Computed values

Measurements on SiO2 (amorphous, fused quartz fiber) at ambient pressure find a density of 2.2 g/cm³. Measurements on SiO2 (β-tridymite (intermediate), P6322) at ambient pressure find a = 5.01 Å. We ran DFT (PBE) on SiO<sub>2</sub> [P6<sub>3</sub>22, No. 182] (at 2 GPa) and found that its cell parameter a is 4.978 angstrom, its c-axis lattice parameter is 8.609 angstrom, its D<sub>calc</sub> is 2.160 g/cc, its nearest-neighbor distance averaged over all atoms is 1.616 angstrom, its shortest Si–neighbor distance in the first coordination shell is 1.609 angstrom and its longest Si–neighbour distance in the first coordination sphere is 1.623 angstrom. When CsRbPb<sub>2</sub>I<sub>6</sub> [P4/mmm, No. 123] is calculated with RPBE, the hole conductivity effective mass (directional harmonic mean) is 0.127 m_e. When AlGaMgO<sub>4</sub> [R3m, No. 160] (-1.2% (11-20) biaxial strain) is calculated with DFT (PBEsol), the atomic volume is 10.2 Å^3/atom. We ran DFT (PBEsol) on Be<sub>3</sub>ZnTe<sub>4</sub> [R3m, No. 160] (remark: without LO-TO splitting) and found that its ω<sub>max</sub>(Γ) is 499 cm^-1. We ran DFT (PBE) on Nd<sub>4</sub>NiAs [P4/mcc, No. 124] (remark: 4f levels left out) and found that its calculated gap between occupied and unoccupied bands at the sampled k-points (may overestimate the band gap, reported as 0 below 0.1 eV) is 0.00 eV. When CsLi6BiO6 [R-3m] is calculated with DFT (PBE), the ΔE<sub>f</sub> is -1.69 eV/atom. When AsI<sub>3</sub> [R-3, No. 148] is calculated with rev-vdW-DF2, the hole conductivity effective mass (directional harmonic mean) is 0.952 m_e. When monoclinic LaNbO<sub>4</sub> (+3% (001) biaxial strain, out-of-plane dimension fixed) is calculated with optB88-vdW, the E<sub>strain</sub> is 15.50 meV per atom and the mean biaxial stress (tension positive) is 5.423 GPa. We ran DFT (PBE) on CoCu<sub>3</sub> [Pm-3m, No. 221] and found that its magnetic moment is 0.30 μ_B/atom. We ran RPBE on hcp Hf and found that its electronic density of states near the Fermi level (within about 0.2 eV) is 0.777 states/eV per atom and its Fermi-surface average of v<sub>F</sub> is 4.074 10⁵ m/s. When Pb2ZnF6 [I4/mmm] is calculated with r2SCAN+rVV10, the atomic volume is 13.5 Å^3/atom. When Heusler LiAg2In [Fm-3m] (+2% uniaxial strain along [111], other dimensions held) is calculated with DFT-LDA, the electronic density of states near the Fermi level (within about 0.2 eV) is 0.283 states/eV per atom and the Fermi-surface average of v<sub>F</sub> is 12.20 10⁵ m/s. In experiments on Si (Fd-3m), the highest zone-centre phonon is 520 cm⁻¹ (Raman scattering). When Si [C2/m, No. 12] is calculated with DFT (PBEsol) (remark: without LO-TO splitting), the ω<sub>max</sub>(Γ) is 533 cm^-1. When Pb<sub>3</sub>Ge<sub>5</sub> [P3m1, No. 156] is calculated with DFT (PBEsol), the atomic volume is 28.2 Å^3/atom. When RuNi2Co3 [P3m1] (on the lattice of RuRh2Co3) is calculated with DFT (PBE), the nearest-neighbor distance averaged over all atoms is 2.561 angstrom and the average distance from the Ni site to its 12 nearest neighbors is 2.625 angstrom. When AgCuSc2S4 [I-4] is calculated with DFT (PBEsol), the atomic volume is 21.6 Å^3/atom. In experiments on unstrained BP (F-43m), the band gap is 2.1 eV (indirect). When wurtzite BP (+3% [11-20] uniaxial strain) is calculated with DFT (PBE), the calculated band gap is 0.64 eV. When ordered MoSe<sub>1.25</sub>S<sub>0.75</sub> [Cm, No. 8] (-0.5% [010] uniaxial strain) is calculated with HSE06@PBE, the calculated direct gap E<sub>g</sub>,dir is 1.849 eV. When MoTiTe<sub>4</sub> [P4/mmm, No. 123] is calculated with HSE06 hybrid DFT, the magnetic moment is 0.51 μ_B/atom. We ran r2SCAN+rVV10 on PbSi<sub>4</sub>C<sub>3</sub>Ge<sub>2</sub> [R3m, No. 160] (remark: doubtful: it includes the strain energy of another functional's geometry) and found that its ΔE<sub>f</sub> is 0.12 eV/atom. In the lab, InSb (zincblende, F-43m) shows a bulk modulus of 47 GPa. When wurtzite InSb [P6<sub>3</sub>mc, No. 186] is calculated with MACE-MPA-0 (machine-learned potential), the bulk elastic modulus is 40 GPa. We ran PET-OMAD-S (machine-learned potential) on HgInGaTe4 [I-4] (+1.5% biaxial strain in the (001) plane) and found that its atomic volume is 33.7 Å^3/atom. When LaSc2S4Cl [P4/mmm] is calculated with PET-MAD-S 1.6 (machine-learned potential), the elastic modulus C<sub>44</sub> is 8.51 GPa, the polycrystalline Poisson's ratio ν (Hill average) is 0.367, the speed of sound (longitudinal, polycrystalline) is 5.274 km/s, the polycrystalline shear wave velocity is 2.415 km/s and the θ<sub>D</sub> from elastic constants is 264.0 K. We ran MACE-MPA-0 (machine-learned potential) on ordered InAs<sub>0.6</sub>Sb<sub>0.4</sub> [I-4m2, No. 119] and found that its bulk elastic modulus is 46 GPa.